B3LYP-D4/C-PCM with 12 explicit outer waters run on [Ca(C6H4O2)(H2O)6] species in an aqueous medium, capped octahedral, singlet, ligand bound by 1 phenolic O; ligand, in any protonation state: catecholate finished: mean bond length from Ca to the ligand's phenolic O = 2.326 Å, mean Ca–O(H2O) bond length = 2.452 Å, count of donated hydrogen bonds to outer-sphere water = 7, number of hydrogen bonds donated to the solute by outer-shell water molecules = 5